{"compound": "isolated neutral Cl–Y atom pair", "system": "lowest electronic state found, classical scattering, repulsive part of the potential, Cl projectile on a stationary Y target, lab-frame energy", "method": "scalar-relativistic r²SCAN", "remark": "not checked against measurements", "Sn(E = 140 eV) [eV Å²]": 237, "Sn(E = 420 eV) [eV Å²]": 421, "Sn(E = 1399 eV) [eV Å²]": 675, "Sn(E = 4196 eV) [eV Å²]": 971}
{"compound": "an isolated pair of neutral Ti and Mn atoms", "system": "lowest electronic state found, classical scattering by the repulsive part of the potential, Mn striking Ti at rest, by laboratory energy", "method": "scalar-relativistic r²SCAN", "remark": "not checked against measurements", "Sn(E = 215 eV) [eV Å²]": 297, "Sn(E = 644 eV) [eV Å²]": 565, "Sn(E = 2148 eV) [eV Å²]": 1050, "Sn(E = 6443 eV) [eV Å²]": 1560}
{"compound": "isolated neutral Cu–Ag atom pair", "system": "lowest electronic state found, classical scattering, repulsive part of the potential, Cu projectile on a stationary Ag target, lab-frame energy", "method": "scalar-relativistic r²SCAN", "remark": "not checked against measurements", "Sn(E = 159 eV) [eV Å²]": 314, "Sn(E = 477 eV) [eV Å²]": 593, "Sn(E = 1589 eV) [eV Å²]": 1070, "Sn(E = 4767 eV) [eV Å²]": 1750}
{"compound": "isolated neutral Te–Pb atom pair", "system": "lowest electronic state found, classical scattering, repulsive part of the potential, Te projectile on a stationary Pb target, lab-frame energy", "method": "scalar-relativistic r²SCAN", "remark": "not checked against measurements", "Sn(E = 162 eV) [eV Å²]": 463, "Sn(E = 485 eV) [eV Å²]": 919, "Sn(E = 1616 eV) [eV Å²]": 1790, "Sn(E = 4847 eV) [eV Å²]": 2990}
{"compound": "isolated neutral Ca–Cu atom pair", "system": "lowest electronic state found, classical scattering, repulsive part of the potential, Ca projectile on a stationary Cu target, lab-frame energy", "method": "scalar-relativistic r²SCAN", "remark": "not checked against measurements", "Sn(E = 163 eV) [eV Å²]": 247, "Sn(E = 489 eV) [eV Å²]": 440, "Sn(E = 1631 eV) [eV Å²]": 783, "Sn(E = 4892 eV) [eV Å²]": 1170}
{"compound": "isolated neutral Si–Hg atom pair", "system": "lowest electronic state found, classical scattering, repulsive part of the potential, Hg projectile on a stationary Si target, lab-frame energy", "method": "scalar-relativistic r²SCAN", "remark": "not checked against measurements", "Sn(E = 814 eV) [eV Å²]": 721, "Sn(E = 2443 eV) [eV Å²]": 1350, "Sn(E = 8142 eV) [eV Å²]": 2370, "Sn(E = 24427 eV) [eV Å²]": 3570}
{"compound": "isolated neutral C–Al atom pair", "system": "lowest electronic state found, classical scattering, repulsive part of the potential, C projectile on a stationary Al target, lab-frame energy", "method": "scalar-relativistic r²SCAN", "remark": "not checked against measurements", "Sn(E = 145 eV) [eV Å²]": 108, "Sn(E = 434 eV) [eV Å²]": 160, "Sn(E = 1445 eV) [eV Å²]": 221, "Sn(E = 4335 eV) [eV Å²]": 233}
{"compound": "isolated neutral V–Se atom pair", "system": "lowest electronic state found, classical scattering, repulsive part of the potential, Se projectile on a stationary V target, lab-frame energy", "method": "scalar-relativistic r²SCAN", "remark": "not checked against measurements", "Sn(E = 255 eV) [eV Å²]": 467, "Sn(E = 765 eV) [eV Å²]": 859, "Sn(E = 2550 eV) [eV Å²]": 1440, "Sn(E = 7651 eV) [eV Å²]": 2160}